At the PBEsol level, KNiV3O9 [P-6c2, #188] shows a net magnetic moment of 0.00 μB per atom.
At the r2SCAN level, PbZn2(PO4)2 [P21/c] shows a net magnetic moment of 0.00 μB per atom.
According to r2SCAN, scheelite lutetium vanadate has a net magnetic moment of 0.00 μB per atom.
According to HSEsol, Rb8WMo8Sb6TeO48 [P1, #1] has a net magnetic moment of 0.00 μB per atom.
At the r2SCAN level, Pb2Y4N3 [R-3m, #166] shows a net magnetic moment of 0.00 μB per atom.
At the r2SCAN level, NaBeN [Cmce, #64] shows a net magnetic moment of 0.00 μB per atom.
According to r2SCAN+rVV10, Tl2Zn3Se4 [P-4m2, #115] has a net magnetic moment of 0.00 μB per atom.
According to r2SCAN+U, CrTaMo2O10 [P4/n] has a net magnetic moment of 0.00 μB per atom.
According to r2SCAN+rVV10, Rb3Li2CuMg2ZnTeS5 [Imm2] has a net magnetic moment of 0.00 μB per atom.
According to r2SCAN, Ni10Co5OsTe32 [C2/m, #12] has a net magnetic moment of 0.00 μB per atom.
At the r2SCAN level, lanthanum diselenide [P21/c, #14] shows a net magnetic moment of 0.00 μB per atom.
At the r2SCANh level, Ca16AuTi15O46(O2) [P1, #1] (remark: the magnetic order is undecided) shows a net magnetic moment of 0.01 μB per atom.
According to r2SCAN, Ca3N26 [P-1, #2] has a net magnetic moment of 0.00 μB per atom.
According to r2SCAN+rVV10, ThBi3N [P21/m, #11] has a net magnetic moment of 0.00 μB per atom.
At the r2SCAN+rVV10 level, CaYGa2As3 [P3m1] shows a net magnetic moment of 0.00 μB per atom.
At the r2SCANh level, ordered Hf2.75Ti0.25N4 [P-4, #81] shows a net magnetic moment of 0.00 μB per atom.
According to r2SCAN, CuInSi4P4 [P1, #1] has a net magnetic moment of 0.00 μB per atom.
At the r2SCAN level, SrPdS2 [I41/amd, #141] shows a net magnetic moment of 0.00 μB per atom.
According to r2SCAN+rVV10, ordered Mg0.25Hg0.5Cd0.25Te [I-42m, #121] has a net magnetic moment of 0.00 μB per atom.
At the r2SCAN level, Pb3CdRu4O14 [R-3m, #166] (remark: the magnetic order is undecided) shows a net magnetic moment of 0.00 μB per atom.
According to r2SCAN, CsCdAl2As3 [P42/mmc, #131] has a net magnetic moment of 0.00 μB per atom.
According to r2SCAN+rVV10, NaCuAl2Te4 [I-4, #82] has a net magnetic moment of 0.00 μB per atom.
According to HSE06, Mn2Cr(BO3)3 [C2/c, #15] (remark: the magnetic order is undecided) has a net magnetic moment of 0.00 μB per atom.
At the r2SCAN level, Rb2Pd3S4 [Fmmm] shows a net magnetic moment of 0.00 μB per atom.